{"compound": "CaYCuS3", "space_group": "C2/m", "method": "DFT (r2SCAN)", "volume [Å^3/atom]": 21.0}
{"compound": "Rb2BaMgSb2", "space_group": "P-4m2", "method": "DFT-PBEsol", "volume [Å^3/atom]": 40.8}
{"compound": "NbNi2", "space_group": "Immm", "method": "r2SCAN+rVV10", "volume [Å^3/atom]": 12.7}
{"compound": "SnGe9", "space_group": "I-4m2", "method": "HISS", "volume [Å^3/atom]": 23.5}
{"compound": "La4NiPt3Si4", "space_group": "C2", "method": "r2SCAN+rVV10+SOC", "volume [Å^3/atom]": 21.5}
{"compound": "InAl4P4As", "space_group": "R3m", "system": "+2% uniaxial strain along [1-100]", "method": "MACE-MPA-0 (machine-learned potential)", "volume [Å^3/atom]": 22.5}
{"compound": "ZnGa2", "space_group": "Fm-3m", "method": "optB88-vdW", "volume [Å^3/atom]": 19.1}
{"compound": "BiSbSe3", "space_group": "P2/m", "method": "PET-MAD-S 1.6+D3(BJ) (machine-learned potential)", "volume [Å^3/atom]": 27.9}